MoP in P-6m2, O migration by the interstitial mechanism, in the fastest direction, nearly isotropic, under 1 bar each of H2O and H2, as if the solution stayed dilute and no compound formed; PBEsol + harmonic transition-state theory on rescaled r2SCAN geometries and vibrations (remark: not checked against measurements); log₁₀ of the permeability Φ (atoms m⁻¹ s⁻¹) at 100 °C -47.0; log₁₀ of the permeability Φ (atoms m⁻¹ s⁻¹) at 400 °C -16.7; log₁₀ of the permeability Φ (atoms m⁻¹ s⁻¹) at 800 °C -2.6
W2C in P-31m, trigonal, diffusion of interstitial F, fastest diffusion direction, in the (001) plane, p(HF) = p(H2) = 1 bar, assuming a dilute solution and no compound formation; r2SCAN+rVV10 + harmonic transition-state theory on rescaled r2SCAN geometries and vibrations (remark: not checked against measurements; reaching this path from the most stable site may cost more); log₁₀ of the permeability Φ (atoms m⁻¹ s⁻¹) at 100 °C -35.6; log₁₀ of the permeability Φ (atoms m⁻¹ s⁻¹) at 400 °C -11.9; log₁₀ of the permeability Φ (atoms m⁻¹ s⁻¹) at 800 °C -0.8
Ti2AlN in P63/mmc, hexagonal, diffusion of interstitial Cl, fastest diffusion direction, in the (001) plane, p(HCl) = p(H2) = 1 bar, assuming a dilute solution and no compound formation; RPBE + harmonic transition-state theory on rescaled r2SCAN geometries and vibrations (remark: not checked against measurements; one saddle of the network is mostly a move of host atoms, with an assumed prefactor); log₁₀ of the permeability Φ (atoms m⁻¹ s⁻¹) at 100 °C -45.2; log₁₀ of the permeability Φ (atoms m⁻¹ s⁻¹) at 400 °C -17.5; log₁₀ of the permeability Φ (atoms m⁻¹ s⁻¹) at 800 °C -4.6
Ta2N in P-31m, trigonal, diffusion of interstitial C, resting configuration: C substituting for N, displaced N atom pushed off its site, maximum-diffusivity direction within the (001) plane, P_CH4 = P_H2 = 1 bar, dilute solution assumed, no compound formed; r2SCAN + harmonic transition-state theory (remark: not checked against measurements; the lowest interstitial has a host atom off its site, which may take a high barrier to reach; in the undisturbed crystal it would dissolve less, bind to vacancies more strongly and perhaps move faster; reaching this path from the most stable site may cost more); log₁₀ of the permeability Φ (atoms m⁻¹ s⁻¹) at 100 °C -24.5
NiSi in Pnma, P migration by the interstitial mechanism, at rest P takes a site of Si and pushes that atom out, in the fastest direction, along [010], under 1 bar each of PH3 and H2, as if the solution stayed dilute and no compound formed; r2SCAN+rVV10 + harmonic transition-state theory on rescaled r2SCAN geometries and vibrations (remark: not checked against measurements; the lowest interstitial has a host atom off its site, which may take a high barrier to reach; in the undisturbed crystal it would dissolve less, bind to vacancies much more strongly and perhaps move faster; one saddle of the network is mostly a move of host atoms, with an assumed prefactor; reaching this path from the most stable site may cost more); log₁₀ of the permeability Φ (atoms m⁻¹ s⁻¹) at 100 °C -33.9; log₁₀ of the permeability Φ (atoms m⁻¹ s⁻¹) at 400 °C -8.8; log₁₀ of the permeability Φ (atoms m⁻¹ s⁻¹) at 800 °C 3.1
TiC in Fm-3m, cubic, diffusion of interstitial N, resting configuration: N substitutes for C and expels it, in N2 gas at 1 bar, ideal dilute solution without compound formation; RPBE + harmonic transition-state theory on rescaled r2SCAN geometries and vibrations (remark: not checked against measurements; the lowest interstitial has a host atom off its site, which may take a high barrier to reach; in the undisturbed crystal it would dissolve less, bind to vacancies much more strongly and perhaps move faster); log₁₀ of the permeability Φ (atoms m⁻¹ s⁻¹) at 100 °C -40.2; log₁₀ of the permeability Φ (atoms m⁻¹ s⁻¹) at 400 °C -14.3; log₁₀ of the permeability Φ (atoms m⁻¹ s⁻¹) at 800 °C -2.2
Pd2Si in P-62m, hexagonal, diffusion of interstitial C, parallel to [001], where diffusion is fastest, CH4 and H2 partial pressures of 1 bar each, dilute-solution approximation, ignoring compound formation; r2SCAN + harmonic transition-state theory (remark: not checked against measurements; one saddle of the network is mostly a move of host atoms, with an assumed prefactor; one hop wasn't confirmed by a DFT saddle, so a barrier may be higher); log₁₀ of the permeability Φ (atoms m⁻¹ s⁻¹) at 100 °C -37.1; log₁₀ of the permeability Φ (atoms m⁻¹ s⁻¹) at 400 °C -8.4; log₁₀ of the permeability Φ (atoms m⁻¹ s⁻¹) at 800 °C 5.2
VSi2 in P6222, hexagonal, diffusion of interstitial O, fastest diffusion direction, in the (001) plane, p(H2O) = p(H2) = 1 bar, assuming a dilute solution and no compound formation; RPBE + harmonic transition-state theory on rescaled r2SCAN geometries and vibrations (remark: not checked against measurements; a lower path may have been missed); log₁₀ of the permeability Φ (atoms m⁻¹ s⁻¹) at 100 °C -21.7; log₁₀ of the permeability Φ (atoms m⁻¹ s⁻¹) at 400 °C -3.3; log₁₀ of the permeability Φ (atoms m⁻¹ s⁻¹) at 800 °C 5.5
Co in P63/mmc, hexagonal, diffusion of interstitial S, FM order, maximum over all directions, reached in the (001) plane, H2S/H2 atmosphere with 1 bar of each gas, extrapolated from the dilute limit with compound formation suppressed; r2SCAN + harmonic transition-state theory on rescaled RPBE geometries and vibrations (remark: not checked against measurements; this functional tends to overestimate metals' moments); log₁₀ of the permeability Φ (atoms m⁻¹ s⁻¹) at 100 °C -25.2; log₁₀ of the permeability Φ (atoms m⁻¹ s⁻¹) at 400 °C -4.8; log₁₀ of the permeability Φ (atoms m⁻¹ s⁻¹) at 800 °C 4.8
W in Pm-3n, Br migration by the interstitial mechanism, under 1 bar each of HBr and H2, as if the solution stayed dilute and no compound formed; r2SCAN+rVV10 + harmonic transition-state theory on rescaled r2SCAN geometries and vibrations (remark: not checked against measurements; the small cell strains the saddle, raising its energy); log₁₀ of the permeability Φ (atoms m⁻¹ s⁻¹) at 100 °C -123.9; log₁₀ of the permeability Φ (atoms m⁻¹ s⁻¹) at 400 °C -61.2; log₁₀ of the permeability Φ (atoms m⁻¹ s⁻¹) at 800 °C -32.1
Mo3Si in Pm-3n, cubic, diffusion of interstitial C, p(CH4) = p(H2) = 1 bar, assuming a dilute solution and no compound formation; r2SCAN + harmonic transition-state theory (remark: not checked against measurements); log₁₀ of the permeability Φ (atoms m⁻¹ s⁻¹) at 100 °C -38.3; log₁₀ of the permeability Φ (atoms m⁻¹ s⁻¹) at 400 °C -8.7; log₁₀ of the permeability Φ (atoms m⁻¹ s⁻¹) at 800 °C 5.2
TiSi2 in Cmcm, N migration by the interstitial mechanism, in the fastest direction, along [001], under 1 bar of N2, as if the solution stayed dilute and no compound formed; RPBE + harmonic transition-state theory on rescaled r2SCAN geometries and vibrations (remark: not checked against measurements; an unconverged hop may be higher); log₁₀ of the permeability Φ (atoms m⁻¹ s⁻¹) at 100 °C -15.7; log₁₀ of the permeability Φ (atoms m⁻¹ s⁻¹) at 400 °C -0.7; log₁₀ of the permeability Φ (atoms m⁻¹ s⁻¹) at 800 °C 6.3